Calculated properties

With r2SCAN, we obtain for Zr2VAlN2 [Imm2, #44] a density of 5.741 g/cm3, an average nearest-neighbor distance of 2.061 Å, a unit-cell parameter a of 4.223 Å, a b-axis length of 4.501 Å, a lattice constant c of 8.779 Å and a mean distance d_avg of the 3 nearest atoms from the Zr site of 2.181 Å.